{"formula": "gas-phase dissociative ionization e⁻ + ScEt2(OH) → ScEt2⁺ (rearranged) + OH + 2 e⁻", "xc": "PBE0-D3(BJ)//ωB97X-D3(BJ)", "remark": "not checked against measurements", "thermochemical onset at 0 K [eV]": 10.76}
{"formula": "gas-phase dissociative ionization e⁻ + AsCl2(SMe) → AsCl2 + SMe⁺ (rearranged) + 2 e⁻", "xc": "r2SCAN-D4//ωB97X-D3(BJ)", "remark": "not checked against measurements", "thermochemical onset at 0 K [eV]": 10.40}
{"formula": "gas-phase dissociative electron attachment e⁻ + As(NEt2)2(OH) → As(NEt2)2 + OH⁻", "xc": "B2GP-PLYP-D3(BJ)//ωB97X-D3(BJ)", "remark": "not checked against measurements", "thermochemical onset at 0 K [eV]": 1.85}
{"formula": "dissociative electron attachment to gas-phase MgCl(NiPr₂) forming NiPr₂⁻ and MgCl", "xc": "r2SCAN-D4//ωB97X-D3(BJ)", "remark": "not checked against measurements", "thermochemical onset at 0 K [eV]": 2.16}